Simulation summary

InAl2N2P (Cm), neutral P interstitial, 36-atom cell, from the pure elements by r²SCAN+rVV10 => formation energy 3.77 eV